Computed values

We ran HSE12s on a neutral C vacancy defect in Hf4Cr2CN5 [P-3m1, #164] (cell size N_atoms = 48) and found that its total magnetization of the cell is 22.23 μB and its largest on-site spin moment is 2.724 μB.

We ran r²SCAN+rVV10 on Mn substituting for Ti in TiF3 [Pm-3m] (1 in 8) and found that its total magnetization of the cell is 11 μB and its largest on-site spin moment is 4.361 μB.

When Nb substituting for Fe (site 2 of 2) in FeSi2 [Cmce] (1 in 16) is calculated with MS-PBEl, the total magnetization of the cell is 1.001 μB and the largest on-site spin moment is 0.401 μB.

We ran DFT (r2SCAN) on a Sb atom occupying a Se lattice site (site 2 of 3) in CdZn5Se3Te3 [Cm, #8] (1/9 substitution) and found that its total magnetization of the cell is 0.999 μB and its largest on-site spin moment is 0.211 μB.

When La substituting for Sr in SrHOI [C2/m] (1 in 8) is calculated with PBEsol+D3(BJ) (remark: doubtful: the moment doesn't fit the electron count, so bands are partly filled on this k-mesh), the total magnetization of the cell is 0.889 μB and the largest on-site spin moment is 0.531 μB.

We ran PBEsol+SOC on a Mo atom occupying a La lattice site in orthorhombic lanthanum orthotantalate (1/4 substitution) and found that its total magnetization of the cell is 2.984 μB, its largest on-site spin moment is 2.349 μB and its largest orbital moment magnitude on any atom is 0.085 μB.

When an I atom occupying a Te lattice site (site 3 of 3) in Ag3VTe4 [Pmn2_1, #31] (1/16 substitution) is calculated with r²SCAN+D3(BJ), the total magnetization of the cell is 1.003 μB and the largest on-site spin moment is 1.703 μB.

We ran DFT (r2SCAN) on a neutral Cd vacancy defect in Mg2CdZnTe4 [I-42m, #121] (cell size N_atoms = 32) (remark: doubtful: the moment doesn't fit the electron count, so bands are partly filled on this k-mesh) and found that its total magnetization of the cell is 1.735 μB and its largest on-site spin moment is 0.258 μB.

We ran DFT (r2SCAN) on a Sn atom occupying a P lattice site in MgZnSi2P4 [I-4, #82] (1/16 substitution) and found that its total magnetization of the cell is 1 μB and its largest on-site spin moment is 0.200 μB.

When an Au atom occupying a W lattice site in 2H-tungsten(IV) telluride (1/8 substitution) is calculated with DD-RSH-CAM (remark: doubtful), the total magnetization of the cell is 0.500 μB and the largest on-site spin moment is 0.545 μB.

We ran DFT (PBEsol) on a neutral Hg vacancy defect in Tl2HgSiTe4 [I-42m, #121] (cell size N_atoms = 32) (remark: doubtful: the moment doesn't fit the electron count, so bands are partly filled on this k-mesh) and found that its total magnetization of the cell is 0.802 μB and its largest on-site spin moment is 0.066 μB.

When a Nb atom occupying a Mo lattice site (site 2 of 2) in Y3MoO6 [R-3, #148] (1/4 substitution) is calculated with DFT (PBEsol), the total magnetization of the cell is 11 μB and the largest on-site spin moment is 1.858 μB.

We ran DFT (PBEsol) on an Ag atom occupying a Ga lattice site in ZnGa2O4 (zinc gallium oxide) [I4_1/amd, #141] (1/8 substitution) (remark: doubtful: the moment doesn't fit the electron count, so bands are partly filled on this k-mesh) and found that its total magnetization of the cell is 1.833 μB and its largest on-site spin moment is 0.645 μB.

When a Cd atom occupying a Ni lattice site in BiNiF6 [R-3, #148] (1/4 substitution) is calculated with DFT (r2SCAN) (remark: doubtful: the cells may differ in a second way, such as a distortion that only some of them made, so their differences needn't come from the stated change), the total magnetization of the cell is 2 μB and the largest on-site spin moment is 0.867 μB.

When P substituting for Te in KMgTlSiTe4 [I222] (1 in 16) is calculated with DFT (PBEsol), the total magnetization of the cell is 0.992 μB and the largest on-site spin moment is 0.247 μB.

When a Cu atom occupying a Zn lattice site in ZnO (zinc monoxide) [P3m1, #156] (1/18 substitution) is calculated with DFT (PBEsol), the total magnetization of the cell is 1 μB and the largest on-site spin moment is 0.552 μB.